PET-MAD-S 1.6 (machine-learned potential) run on Al2LiNaS4 (P3m1, #156) finished: volume = 22 Å³ per atom
DFT-PBEsol run on Al4GaAs3Sb2 (R3m, #160), (11-20)-oriented surface, 8.3 Å slab finished: ionization potential = 5.1 eV
DFT (LDA) run on VSi2, (0001) film, about 10 Å thick, with Nb for the outermost V (remark: doubtful) finished: density of states within about 0.2 eV of the Fermi level = 0.730 states/eV per atom
revTPSS run on ω-tungsten diboride, neutral boron monovacancy (site 1 of 3), 48-atom host supercell finished: density of states within about 0.4 eV of the Fermi level = 0.299 states/eV per atom